{"compound": "GaInN2", "space_group": "I-42d", "system": "same cell size and shape as ScInN2", "method": "DFT (r2SCAN)", "CBM effective mass [m₀]": 0.04}
{"compound": "cubic rubidium telluride", "method": "DFT (r2SCAN)", "CBM effective mass [m₀]": 0.32}
{"compound": "K3Sb (potassium antimonide)", "space_group": "P6_3/mmc", "method": "DFT (r2SCAN)", "CBM effective mass [m₀]": 0.17}
{"compound": "InP (indium(III) phosphide)", "system": "under uniaxial strain of +2.4% in the [111] direction", "expt.": "unstrained InP (F-43m): electron mass = 0.08 m_e (300 K)", "method": "mBJ", "CBM effective mass [m₀]": 0.12}
{"compound": "1T-tin(IV) sulfide", "system": "(0001) in-plane biaxial strain of -1%", "method": "PBE+D3", "CBM effective mass [m₀]": 0.37}
{"compound": "Na2Se (sodium selenide)", "space_group": "Fm-3m", "system": "same cell size and shape as Na2S", "method": "DFT (PBE)", "CBM effective mass [m₀]": 0.24}
{"compound": "InAlO3", "space_group": "R3m", "system": "(0001) in-plane biaxial strain of +1.2%", "method": "DFT (PBEsol)", "CBM effective mass [m₀]": 0.26}
{"compound": "rock-salt CaS", "space_group": "Fm-3m", "method": "WC", "CBM effective mass [m₀]": 0.40}
{"compound": "SbCuS2", "space_group": "P3m1", "method": "DFT (PBEsol)", "CBM effective mass [m₀]": 0.22}
{"compound": "zinc blende boron phosphide", "system": "(001) in-plane biaxial strain of +2.4%", "expt.": "unstrained BP (zincblende, F-43m): electron mass = 0.67 m_e (300 K)", "method": "DFT (r2SCAN)", "CBM effective mass [m₀]": 0.30}
{"compound": "In3BN4", "space_group": "R-3m", "method": "DFT (PBEsol)", "remark": "doubtful", "CBM effective mass [m₀]": 0.11}
{"compound": "anatase TiO2", "space_group": "I41/amd", "expt.": "electron mass = 1 m_e (anatase, smallest effective mass, slightly oxygen-deficient)", "method": "revPBE", "CBM effective mass [m₀]": 0.59}
{"compound": "AlBAs2", "space_group": "P-4m2", "system": "(001) in-plane biaxial strain of -1%", "method": "WC", "CBM effective mass [m₀]": 0.43}
{"compound": "NaCl-type strontium sulphide", "system": "uniaxial [001] strain of +1%, laterally clamped", "method": "PW91", "remark": "doubtful", "CBM effective mass [m₀]": 0.41}
{"compound": "B2NP", "space_group": "I-42d", "system": "(110) in-plane biaxial strain of +1.5%", "method": "rVV10", "CBM effective mass [m₀]": 0.36}
{"compound": "NaBiSe2", "space_group": "R-3m", "system": "same cell size and shape as NaInSe2", "method": "DFT (PBEsol)", "CBM effective mass [m₀]": 0.16}